Simulation summary

Compound & Symmetry & System & Method & Remark & Result \\
\hline
Fe$_{7}$Al$_{4}$Ge$_{6}$ & Im-3m & - & PBEsol+DMFT & - & long-time d-shell moment in the paramagnet (maximum over sites) 1.048 Bohr magnetons; max. instantaneous d moment 1.907 Bohr magnetons \\
Co$_{2}$Pd$_{4}$NiPt & Pm & - & PBEsol+DMFT & - & long-time d-shell moment in the paramagnet (maximum over sites) 1.650 Bohr magnetons; max. instantaneous d moment 1.939 Bohr magnetons; mass enhancement m*/m 2.954 \\
SrTaNiAs$_{2}$ & F222 & - & PBEsol+DMFT & - & long-time d-shell moment in the paramagnet (maximum over sites) 0.082 Bohr magnetons; max. instantaneous d moment 0.991 Bohr magnetons; mass enhancement m*/m 1.106 \\
Pb$_{2}$TiNbO$_{6}$ & Fm-3m & In dopant on a Pb site, 1 in 8 & PBEsol+DMFT & - & long-time d-shell moment in the paramagnet (maximum over sites) 0.159 Bohr magnetons; max. instantaneous d moment 1.415 Bohr magnetons \\
CoPd$_{2}$ & C2/m & (001) facet, 11.9 Å film & PBEsol+DMFT & - & long-time d-shell moment in the paramagnet (maximum over sites) 1.790 Bohr magnetons; max. instantaneous d moment 1.978 Bohr magnetons \\
Cr$_{3}$PtN & Pm-3m & Sn dopant on a Pt site, 25% Sn & PBEsol+DMFT & not the ground state & long-time d-shell moment in the paramagnet (maximum over sites) 0.623 Bohr magnetons; max. instantaneous d moment 2.137 Bohr magnetons \\
MnGaGe & P4/nmm & - & PBEsol+DMFT & - & long-time d-shell moment in the paramagnet (maximum over sites) 2.447 Bohr magnetons; max. instantaneous d moment 2.926 Bohr magnetons \\
D03 Fe$_{3}$Ga & Fm-3m & Mg dopant on a Ga site, 1 in 8 & PBEsol+DMFT & - & long-time d-shell moment in the paramagnet (maximum over sites) 2.332 Bohr magnetons; max. instantaneous d moment 2.617 Bohr magnetons \\
IrCo$_{2}$Al & P4/mmm & (110) facet, 3.7 Å film & PBEsol+DMFT & - & long-time d-shell moment in the paramagnet (maximum over sites) 0.789 Bohr magnetons; max. instantaneous d moment 1.578 Bohr magnetons; mass enhancement m*/m 1.944 \\
W$_{3}$VSe$_{8}$ & P-6m2 & I dopant on a Se site (site 3 of 4), 1 in 24 & PBEsol+DMFT & - & long-time d-shell moment in the paramagnet (maximum over sites) 0.622 Bohr magnetons; max. instantaneous d moment 1.914 Bohr magnetons \\
HfIrSn & - & (110)-oriented slab, about 9 Å thick, with Co for the outermost Ir & PBEsol+DMFT & - & long-time d-shell moment in the paramagnet (maximum over sites) 0.247 Bohr magnetons; max. instantaneous d moment 1.412 Bohr magnetons; mass enhancement m*/m 1.167 \\
WRu$_{2}$ & I4$_{1}$/amd & (001) facet, 11.7 Å film & PBEsol+DMFT & - & long-time d-shell moment in the paramagnet (maximum over sites) 0.115 Bohr magnetons; max. instantaneous d moment 1.561 Bohr magnetons; mass enhancement m*/m 1.139 \\
ScRh$_{3}$B$_{4}$ & P6$_{3}$/m & neutral missing Sc atom, 32-atom cell & PBEsol+DMFT & - & long-time d-shell moment in the paramagnet (maximum over sites) 0.050 Bohr magnetons; max. instantaneous d moment 1.266 Bohr magnetons \\
CoPt$_{3}$ & P-6m2 & Fe dopant on a Co site, 1 in 9 & PBEsol+DMFT & - & long-time d-shell moment in the paramagnet (maximum over sites) 2.915 Bohr magnetons; max. instantaneous d moment 3.060 Bohr magnetons \\
Y6Ru8BiSb & P2/m & - & PBEsol+DMFT & - & long-time d-shell moment in the paramagnet (maximum over sites) 0.082 Bohr magnetons; max. instantaneous d moment 1.445 Bohr magnetons; mass enhancement m*/m 1.124 \\
WCoGe$_{2}$Si$_{2}$ & P4/mmm & - & PBEsol+DMFT & - & long-time d-shell moment in the paramagnet (maximum over sites) 0.111 Bohr magnetons; max. instantaneous d moment 1.361 Bohr magnetons \\